Simulation summary

We ran DFT (PBEsol) on Br3CuRb4Sb (#187) and found that its electronic density of states near the Fermi level (within about 0.2 eV) is 0.294 states/eV per atom.
When BaLaNi2O6 (#123) is calculated with DFT (PBE), the electronic density of states near the Fermi level (within about 0.2 eV) is 0.724 states/eV per atom, the G_H is 78.28 GPa, the VRH Young's modulus is 201.6 GPa, the single-crystal elastic constant C11 is 250.5 GPa, the single-crystal elastic constant C12 is 112.4 GPa and the single-crystal elastic constant C13 is 113.3 GPa.
We ran AM05 on Ba2FeNbO6 (#123) (remark: not the ground state) and found that its electronic density of states near the Fermi level (within about 0.2 eV) is 0.253 states/eV per atom, its spin polarization ratio near the Fermi energy is -42.37 % and its maximum site-projected spin moment is 3.331 Bohr magnetons.
When Si4TaTi (#22) (-2% (010) biaxial strain) is calculated with DFT (PBEsol), the electronic density of states near the Fermi level (within about 0.2 eV) is 0.256 states/eV per atom, the strain-induced change in total energy is 19.41 meV atom⁻¹ and the average in-plane stress (σ_xx + σ_yy)/2 (tensile > 0) is -11.14 GPa.